{"formula": "low-density a-InGaZnO4 (ρ = 5.53 g/cm³)", "case": "Ga atom (neighbours O at 1.86, 1.93, 1.94 and 2.10 Å; H at 1.74 Å; nearest metal Zn at 3.14 Å; 1.74 Å from the defect) at interstitial H (charge -1; as H on metal; nearest metals Ga at 1.7 Å, Zn at 1.8 Å, Zn at 2.1 Å, Zn at 3.3 Å and Ga at 3.7 Å)", "xc": "r2SCAN", "remark": "not checked against measurements; a learned potential made the glass; usually not the lowest form at this charge; includes a lasting rearrangement of the glass; without the cell's charged background, about 0.2 eV higher per unit of positive charge; with the core hole its sign may differ", "initial-state ΔBE(Ga 1s) vs. the Ga mean in the defect-free film [eV]": 0.10, "initial-state Ga 1s core-level shift (CLS) from the same atom's binding energy in the pristine structure [eV]": -0.21}